{"formula": "Zr10MnBi5 intermetallic", "sg": "I422", "xc": "r²SCAN", "heat of formation [eV per atom]": -0.42}
{"formula": "Cs2TeBr4Cl2", "sg": "I4/mmm", "xc": "r2SCAN+rVV10", "heat of formation [eV per atom]": -1.37}
{"formula": "MoCoIr2", "sg": "Amm2", "xc": "r²SCAN", "heat of formation [eV per atom]": -0.23}
{"formula": "cerium dysprosium thulium nitride (CeDy2TmN4)", "sg": "P2/m", "xc": "r²SCAN", "heat of formation [eV per atom]": -1.93}
{"formula": "neodymium copper germanide (Nd3Cu4Ge4)", "sg": "Immm", "xc": "r²SCAN", "heat of formation [eV per atom]": -0.66}
{"formula": "Sr2CuReN4", "sg": "P21/m", "xc": "r²SCAN", "heat of formation [eV per atom]": -0.78}
{"formula": "Zr2PI2", "sg": "P-3m1", "xc": "r2SCAN+rVV10", "heat of formation [eV per atom]": -1.34}
{"formula": "TaNb4Ga3 intermetallic", "sg": "I4/mcm", "xc": "r²SCAN", "heat of formation [eV per atom]": -0.40}